Simulation summary

Within HSE06 ΔSCF on r2SCAN+rVV10 geometries, a C atom (bonded to H and 2 N) of intact adsorbed imidazole on monoclinic ZrO2(-111) hydroxylated to 4.5 bridged OH groups/nm² (coverage = 0.75/nm2) (remark: not checked against measurements) is found to have a core-level C 1s binding-energy shift (relative to C bonded to H and 2 N in gaseous imidazole) of -0.33 eV.

Within LAK on r2SCAN geometries, an O atom (bonded to 1 In and 2 Ga; 3.87 Å from the defect) at interstitial H (charge +1; as a hydroxyl; nearest metals In at 2.4 Å, In at 2.4 Å, In at 3.0 Å, Ga at 3.1 Å and Ga at 3.1 Å) in a-InGaO (In:Ga = 2:1) (remark: such values missed their lab check; a learned potential made the glass) is found to have a quadrupole coupling C_Q of ¹⁷O of 2.90 MHz.

The V_Ni–I complex in Ni3Si (space group Pm-3m) was studied in RPBE on rescaled r2SCAN geometries (remark: not checked against measurements; the lowest interstitial has a host atom off its site, which may take a high barrier to reach; the whole cell distorts with the interstitial, so it may depend much on the cell's size; the small cell strains the interstitial, raising its energy), where its log10 of the vacancies per host atom needed to trap half of the I (100 °C) equals -49.7, its log10 of the vacancies per host atom needed to trap half of the I (400 °C) equals -27.2 and its log10 of the vacancies per host atom needed to trap half of the I (800 °C) equals -16.7.

Within r2SCAN molecular dynamics, the recoil ejection of O from the surface of initially clean W(110) with 14.2 O atoms added per nm² (single trajectory, topmost O bonded to 3 W atoms of the slab and given 7.217 eV of kinetic energy along the outward normal, 0.85 nm² supercell, T = 0 K) is found to have a force pulling the O back (at 6.04 fs) of 5.84 eV/Å, a force pulling the O back (at 13.99 fs) of 5.28 eV/Å, a force pulling the O back (at 26.02 fs) of 1.65 eV/Å, a force pulling the O back (at 43.04 fs) of 0.57 eV/Å and a force pulling the O back (at 64.04 fs) of 0.13 eV/Å.

W occupying the Cu site at the (211) twin boundary in θ-CuAl2 (solute coverage 2.71 atoms/nm²) was studied in DFT-r2SCAN (remark: may include another fault beside the boundary), where its shortest W-Al distance equals 2.46 Å, its shortest W-Cu distance equals 2.50 Å, its Bader charge of the W solute equals -4.10 e and its expansion normal to the boundary, relative to the clean one equals 0.07 Å.

the reaction Al(dmap)I2* → AlI2* + dmap* on Al/Cu-terminated η2-CuAl(001) (axes b < c < a) (dmap: 1-dimethylamino-2-propoxide) was studied in rev-vdW-DF2 (remark: this method missed its lab check), where its activation barrier from the adsorbed reactant equals 0.83 eV and its energy of the transition state relative to the gas-phase reactant equals -1.58 eV.

Within DFT-HSE06, an Au_Si-Ga_Si pair in Si (net charge +1, electron spin 1/2, roughly Cs local symmetry) is found to have a net spin on all the Au atoms of 0.16 electrons, a net spin on all the Ga atoms of 0.01 electrons and a net spin on all the Si atoms of 0.83 electrons.

Within PBE0-D3(BJ)//ωB97X-D3(BJ), RhCl(CO) + Cl2 → RhCl3(CO) (gas phase, oxidative addition) (remark: the same calculation in ωB97M-V missed its lab check on activation energies; DFT didn't confirm the whole path; spin-contaminated; a lower saddle may exist; part of the path wasn't followed, so the barrier may be higher) is found to have a transition-state enthalpy at 298 K (relative to the separated reactants, singlet path) of -68.0 kJ/mol.

the breaking of the silicon-silicon bond in Si(OH)3-SiF3 (a molecular model of silicon) by the F⁻ ion in water (with 3 extra explicit water molecules and 1 M etchant, via an associative route) was studied in ωB97M-V/SMD//B3LYP-D4 (remark: this method missed its lab check), where its electronic energy of the reactant complex relative to the separated reactants equals -69.7 kJ/mol, its electronic energy of the first transition state relative to the separated reactants (Si-F forms) equals -53.1 kJ/mol, its electronic energy of the first intermediate relative to the separated reactants (adduct) equals -90.7 kJ/mol, its electronic energy of the second transition state relative to the separated reactants (Si-Si breaks) equals -78.4 kJ/mol, its electronic energy of the second intermediate relative to the separated reactants (with the bond broken and a new group on the center) equals -114.4 kJ/mol and its electronic energy of the third transition state relative to the separated reactants (Si-O forms and H transfer) equals -82.0 kJ/mol.

A Ca_Ga-P_N pair in GaN (total spin moment of 0 μB in the +1 charge state and 1 μB in the 0 charge state, with a metastable structure in the 0 charge state) was studied in HISS, where its mass-weighted displacement ΔQ between the charge states (+1/0) equals 7.15 amu^½ Å and its largest displacement of an atom between the charge states (+1/0) equals 0.68 Å.

hydrogen interstitial (H_i) in a-In-W-Zn-O with In:W:Zn = 3:1:2 (mean over 4 sites with 3 In around the hydroxyl's O, Fermi level at the conduction band minimum, against ½H2) was studied in DFT-HSE06 (remark: a learned potential made the glass; not checked against measurements; single trapped electrons weren't searched, and may be lower in hybrids), where its formation energy (charge +1) equals -0.47 eV.

The reaction N-SiH2(NEt2)* + NH2 → N-SiH2(NH2)* + NEt2 (ligand's substitution by a radical; following N-H* + SiH2(NEt2)2 → N-SiH2(NEt2)* + HNEt2; the grafted Si is bonded to one NH of the surface) on NH2/NH-terminated β-Si3N4(0001) (6.0 NH2 nm⁻², 6.0 NH nm⁻²) (slab model with a 1.50 nm² lateral cell) was studied in HSE06-D3(BJ)//r2SCAN+rVV10 with a CCSD(T) cluster correction (remark: not checked against measurements), where its activation barrier (from the start of the path) equals 0.37 eV, its transition-state energy (relative to the separated reactants) equals 0.09 eV, its reverse barrier (from the adsorbed products) equals 0.81 eV and its overall barrier (largest rise from any state to a later one, desorption included) equals 0.37 eV.

Within r2SCAN + T-matrix, the point defect Al_B in c-BN (zero net charge) (remark: not checked against measurements) is found to have a lowest resonant phonon-scattering frequency (sharp or broad, from the scattering phase shifts) of 11 THz.

A F_O-H_i pair in theta-Al2O3 (charge +1, spin 1/2, on the O site with 3 Al at a mean 1.83 Å, about C1 symmetry, nucleus: Al with 3 O at 1.73 to 1.77 Å, 1 F at 1.86 Å and 1 H at 1.98 Å, 1.98 Å from the atom with the most spin) was studied in r2SCAN on HSE06 geometries (remark: this charge is never the stable one), where its quadrupole coupling eQVzz/h of ²⁷Al equals 13.5 MHz and its net spin on the atom (in its Voronoi cell) equals 0.043 electrons.

Within LAK on r2SCAN geometries, an O atom (bonded to 2 In, 1 Ga and 1 Zn; 2.94 Å from the defect) at an O vacancy (charge +2; the missing O was bonded to 1 Ga and 3 Zn; nearest metals Zn at 2.2 Å, Zn at 2.3 Å, Zn at 2.3 Å, Ga at 2.7 Å and Zn at 3.2 Å) in amorphous mixed oxide of indium, gallium and zinc in the atomic proportions 1:1:2 (remark: such values missed their lab check; a learned potential made the glass) is found to have a quadrupole coupling C_Q of ¹⁷O of -3.14 MHz.

an uncharged 180° domain wall in an SnS-type monolayer of SnGeTe2 (Ge and Te above, Sn and Te below) (wall initially centred on an upper-metal row, two walls per 6-cell supercell) was studied in r2SCAN+rVV10 (remark: not checked against measurements; the wall may be at a saddle, and functionals differ widely), where its wall energy (negative if stripes are preferred) equals 57.86 meV/Å and its peak polar displacement between the walls as a share of the uniform layer's equals 0.93.

Within LAK on r2SCAN geometries, an O atom (bonded to 3 Ga at 1.87 to 1.94 Å) in a-GaZnO (Ga:Zn = 5:1) (quenched, defect-free, sample ID 6) (remark: such values missed their lab check; a learned potential made the glass) is found to have a quadrupole coupling C_Q of ¹⁷O of 5.72 MHz.

Within DFT-r2SCAN, Fe impurity in RuSi (space group Pm-3m) (element-rich limits at μi = μi(pure element) or where a vacancy formation energy reaches zero, other compounds neglected) (remark: this method missed its lab check; this route is in doubt) is found to have an equilibrium activation energy of diffusion by Ru vacancies, from its most stable site (Ru-rich) of 4.83 eV and an equilibrium activation energy of diffusion by Ru vacancies, from its most stable site (Si-rich) of 4.56 eV.

Within DFT-r2SCAN, a Ge_La-Si_La pair in hexagonal La2O3 (0 charge state, slightly distorted from Cs to C1 symmetry) is found to have a mean distance from Si to 4 O neighbours (for the defect's Si) of 1.657 Å and a net spin moment of 0 μB.

Within LC-ωPBE-D3(BJ)/SMD//B3LYP-D4 with no outer waters, the aqueous conversion of [Mn(C2H5O7P2)(OH)(H2O)3]⁻ (octahedral, quintet, ligand bound by 2 phosphoryl O, protonated at alcohol O and phosphoryl O) to [Mn(C2H5O7P2)(OH)(H2O)2]⁻ (square pyramidal, quintet, ligand bound by 2 phosphoryl O, protonated at alcohol O and phosphoryl O) (balanced by liquid water; ligand, in any protonation state: 1-hydroxyethane-1,1-diphosphonate) (remark: not checked against measurements) is found to have a standard Gibbs energy change at 25 °C of 3.4 kJ/mol.

Within r2SCAN on rescaled PBEsol geometries, a free-standing 1.21 nm thick (100) film of Ni (space group Fm-3m) (7 atomic layers) (remark: this method missed its lab check on elements' work functions) is found to have a work function of 4.96 eV.

The point defect Pb_Be in wurtzite BeO (space group P63mc) (under the most favourable growth conditions for the dopant, Δμ_Pb = 0 eV and Δμ_Be = -3.46 eV relative to the elemental phases) was studied in r2SCAN with HSE06 band edges (remark: not converged with the cell's size; an unsure finite-size correction; not checked against measurements), where its formation energy with Fermi level at valence band top (charge +2) equals 0.22 eV, its formation energy with Fermi level at valence band top (charge -3) equals 32.25 eV and its formation energy with Fermi level at valence band top (charge -4) equals 41.09 eV.

dicobalt hexacarbonyl tert-butylacetylene adsorbed on Si0.5Ge0.5(100), with OH on each dimer's Si and H on its Ge, on alternate sides of the row (coverage 0.41 per nm², intact) was studied in rev-vdW-DF2//r2SCAN+rVV10 (remark: not checked against measurements; one random arrangement of the alloy), where its adsorption energy (negative if bound) equals -0.73 eV.

the elementary step TaCl5(ads) + Al(ads) → TaCl4(ads) + AlCl(ads) on Al-terminated Al3Ta(110) at a precoverage of 17.2 Al nm⁻² (slab area 1.4 × 10⁻¹⁴ cm² per cell) was studied in harmonic transition-state theory on rev-vdW-DF2 (remark: this method missed its lab check on clean surfaces' barriers; an adsorbed state may be short-lived; may be too fast, as any rise to the separated fragments isn't counted), where its log10 of the forward rate constant in s⁻¹ (200 °C, per site at unit coverages) equals 11.9, its log10 of the forward rate constant in s⁻¹ (300 °C, per site at unit coverages) equals 12.2 and its log10 of the forward rate constant in s⁻¹ (400 °C, per site at unit coverages) equals 12.4.